Q: What does BLYP give for CuRu (P-6m2)?
A: The density of electronic states g(E) within roughly 0.2 eV on either side of the Fermi level is 1.222 states/eV per atom and the average band velocity magnitude at EF is 3.671 10⁵ m/s.

Task: estimate the r2SCAN result for a neutral fluorine-site vacancy (v_F) in F2MgMnO8P2V (P-1) (30-atom simulation cell).
Answer: total spin moment per cell 13 μ_B and maximum atom-resolved spin moment 4.182 μ_B

Q: What does r2SCAN give for Ga substituting for Si in SnGe3Si2N8 (R-3m) (1 in 4)?
A: The cell length a is 5.834 Å, the c-axis length is 14.38 Å, the ⟨dNN⟩ (dopant site, 4-fold coordination) is 1.945 Å and the change in average atomic volume is 2.249 %.

Q: What does LDA give for neutral aluminum on the phosphorus site (Al_P) in Al6AsPSb4 (P1) (supercell size: 48 atoms, reference: pure elements) (remark: doubtful: it includes the strain energy of another functional's geometry)?
A: The formation enthalpy is 2.91 eV.

Q: What does HISS+SOC give for CdZn2Se2Te (P3m1)?
A: The computed VBM–CBM gap is 1.51 eV.

Task: estimate the PBEsol result for a slab model of the (001) surface of Tm (ca. 8 Å thick, outermost thulium exchanged for zirconium).
Answer: mean nearest-neighbour (NN) spacing 3.071 Å, out-of-plane distance between the outermost atoms 3.549 Å and substituent–host nearest-neighbor distance in the film 3.071 Å

Task: estimate the PBEsol result for the Bi3Sr2 (001) surface (Pnna) (13.1 Å slab) (remark: doubtful: the cells may differ in a second way, such as a distortion that only some of them made, so their differences needn't come from the stated change).
Answer: specific surface energy 0.68 J/m^2

Q: What does optB86b-vdW give for a neutral Pb vacancy (site 2 of 4) in Pb7SnSe8 (P-1) (32-atom cell, from the pure elements) (remark: doubtful: it includes the strain energy of another functional's geometry)?
A: The formation enthalpy is 2.05 eV.

Task: estimate the HSE06 result for a slab model of the (100) surface of Ag5InSr (ca. 7 Å thick, outermost silver exchanged for gold).
Answer: computed VBM–CBM gap 0.00 eV

Task: estimate the HSE06 result for the Ag2SiTe3 (010) surface (Cmc2_1) (7.6 Å slab).
Answer: mean nearest-neighbour (NN) spacing 2.556 Å, distance between the top and bottom atomic planes of the slab 5.024 Å and shortest interatomic distance 2.384 Å

Task: estimate the HSE06 result for the Al4GaPSb4 (100) surface (Imm2) (8.5 Å slab).
Answer: mean nearest-neighbour (NN) spacing 2.531 Å, distance between the top and bottom atomic planes of the slab 7.111 Å and shortest interatomic distance 2.322 Å

Q: What does HSE06 give for the CoFePt2 (010) surface (Cm) (5.4 Å slab)?
A: The net magnetic moment μ is 1.60 μ_B/atom.

Q: What does PBEsol give for As2GaIn3N2 (Cm)?
A: The lowest zone-center optical phonon frequency (negative if imaginary) is 42.89 cm⁻¹.

Q: What does r2SCAN+D3(BJ)-ATM give for the Ga2GeRh2 (10-10) surface (P-3m1) (14.3 Å slab)?
A: The specific surface energy is 1.72 J/m^2.

Q: What does PBEsol give for nickel-site iron (Fe_Ni) in NiPtW6 (P4/mmm) (1 out of 4) (remark: doubtful)?
A: The total spin moment per cell is 1.821 μ_B.

Q: What does r2SCAN+SOC give for the (010) surface of Y4CuIn (P21/m) (10.4 Å film)?
A: The workfunction is 2.59 eV.